## Bi3ScBa4O12 (space group Im-3m), substitutional In impurity at the Bi site (InBi), 1 out of 6
DFT-r2SCAN results
substitutional energy: -2.07 eV

## ramsdellite titanium(IV) oxide (100) surface, 18.8 Å thin film
DFT-HSE06 results
electron affinity (EA): 4.83 eV
lab value: TiO2 (phase not stated): electron affinity = 4.2 eV (approximate, solar cell photoanode)

## TlAg2AsS4 (space group I222)
DFT-PBEsol results
mean atomic volume: 22.6 Å³/atom

## HgNa2F4 (001) surface (space group C2/m), 5.1 Å thin film
SevenNet-0 (machine-learned potential) results
surface energy σ: 0.25 J/m²

## Pd7Ag2 (space group P-31m)
DFT-HSE06 results
remark: doubtful: it includes the strain energy of another functional's geometry
enthalpy of formation: -0.05 eV per atom

## SnZr2HfSe8 (space group P-3m1), neutral Hf vacancy (VHf), 48-atom supercell, referenced to the pure elements
DFT-r2SCAN results
remark: doubtful: it includes the strain energy of another functional's geometry
formation energy: 6.86 eV

## AuLaAs (space group P3m1), neutral interstitial C atom (C_i), 27-atom supercell, referenced to the pure elements
r²SCAN+SOC results
remark: doubtful: it includes the strain energy of another functional's geometry
formation energy: 2.24 eV

## PtNbSi (space group Pnma)
vdW-DF2 results
electronic DOS in a window of about ±0.4 eV centered on the Fermi energy: 0.617 states/eV per atom

## Hg2Zn7CdS4Se6 (space group Cm)
PET-OMAD-S (machine-learned potential) results
enthalpy of formation: -0.58 eV per atom

## AlGa6As4Sb3 (space group Cm), neutral Sb vacancy (VSb) (site 3 of 3), 42-atom supercell
DFT-PBEsol results
remark: doubtful
total magnetic moment per cell: 0.178 μ_B
maximum atom-resolved spin moment: 0.018 μ_B

## NbW2 (space group Fd-3m), Sc substituting for Nb, 1 in 8
DFT-r2SCAN results
a-axis lattice constant: 7.498 Å
mean distance between the dopant and its 16 nearest neighbours: 3.143 Å
per-atom volume change ΔV/V0: 0.538 %

## V4InC2As (space group P-6m2), Cr substituting for V (site 2 of 2), 1 in 16
DFT (LDA) results
remark: doubtful: it includes the strain energy of another functional's geometry
substitutional energy: 0.89 eV